First-principles data

tetragonal Si₃TiV₄ in I4/mcm, (101)-oriented surface, 8.5 Å thick film
functional: PET-OMAD-S (machine-learned potential)
surface energy per unit area: 2.32 J m⁻²